DFT results

According to DD-r2SCAN, a defect pair of silicon on the carbon site and interstitial fluorine in 4H-SiC (C(h) site, total magnetization 1 μ_B (q = 0) and 0 μ_B (q = -1)) (remark: one charge is never the lowest (negative U); such values missed their lab check) has a structural relaxation energy of the q = 0 state from the atomic positions of the q = -1 state of 0.57 eV, a HR factor, q = 0, starting at the q = -1 geometry of 12, an effective phonon frequency ħΩ for charge state 0 in the 0/-1 configuration coordinate diagram of 44 meV, a structural relaxation energy of the q = -1 state from the atomic positions of the q = 0 state of 0.74 eV, a HR factor, q = -1, starting at the q = 0 geometry of 13 and an effective phonon frequency ħΩ for charge state -1 in the 0/-1 configuration coordinate diagram of 52 meV. At the HISS level, manganese incorporated on the hafnium sublattice in hafnon (HfSiO₄) (total magnetic moment 5 μB for q = +2 and 4 μB for q = +1) (remark: the spin is unsure; from an extrapolated curve; such values missed their lab check) shows a structural relaxation energy of the q = +2 state from the atomic positions of the q = +1 state of 1.64 eV. At the HSE06 level, Y on Zr's site in monoclinic ZrO2 (P21/c) (net spin 2 μB at charge +1 and 1 μB at charge 0, in a metastable form at charge +1) (remark: the same atoms are lower as another defect; from an extrapolated curve; such values missed their lab check) shows a structural relaxation energy of the q = +1 state from the atomic positions of the q = 0 state of 1.07 eV and a HR factor, q = +1, starting at the q = 0 geometry of 28. At the HSE06 level, a defect pair of substitutional nitrogen and interstitial oxygen in c-Si (total magnetic moment 1 μB for q = 0 and 0 μB for q = -1) (remark: such values missed their lab check) shows a structural relaxation energy of the q = 0 state from the atomic positions of the q = -1 state of 0.29 eV, a HR factor, q = 0, starting at the q = -1 geometry of 13, an effective phonon frequency ħΩ for charge state 0 in the 0/-1 configuration coordinate diagram of 22 meV, a structural relaxation energy of the q = -1 state from the atomic positions of the q = 0 state of 0.20 eV, a HR factor, q = -1, starting at the q = 0 geometry of 9.8 and an effective phonon frequency ħΩ for charge state -1 in the 0/-1 configuration coordinate diagram of 21 meV.